Calculated properties

Crystal & Space group & Case & Theory & Remark & Electron work function [eV] \\
\hline
Mg$_{2}$Sn$_{5}$ & P4/mbm, #127 & (100) facet, 10.4 Å film & HSE & - & 3.98 \\
BaCaNi$_{4}$Ge$_{2}$ & P$\bar{6}$m2, #187 & (11$\bar{2}$0) facet, 10.2 Å film & r²SCAN+rVV10 & - & 3.30 \\
FeSb$_{2}$ & Pnnm, #58 & (010) facet, 6.4 Å film & GGA-PBEsol & - & 4.68 \\
Ti$_{5}$NiGa$_{4}$ & P4/mmm, #123 & (101) facet, 11.0 Å film & r²SCAN & - & 4.09 \\
Co$_{3}$Si$_{2}$ & P$\bar{3}$m1, #164 & (0001) facet, 9.3 Å film & GGA-PBEsol & - & 4.48 \\
PtAg$_{3}$ & I4/mmm, #139 & (100) facet, 8.1 Å film & WC & - & 4.69 \\
Ir$_{2}$Rh & I4/mmm, #139 & (100) facet, 5.4 Å film & r²SCAN & - & 4.98 \\
Y$_{5}$PtS$_{4}$ & I4/mmm, #139 & (100) facet, 5.9 Å film & GGA-PBEsol & - & 2.97 \\
Fe$_{7}$GaAl$_{4}$ & P$\bar{3}$m1, #164 & (10$\bar{1}$0) facet, 10.5 Å film & HISS & doubtful & 4.31 \\
Lu$_{2}$BiO$_{2}$ & I4/mmm, #139 & (101) facet, 7.2 Å film & r²SCAN & doubtful & 2.86 \\
RuNi2Cu2Al5 & P4/mmm & (110) surface, 8.4 Å film & r²SCAN & - & 4.80 \\
IrN2 & P21/c & (010) surface, 9.8 Å film & TPSS & - & 4.72 \\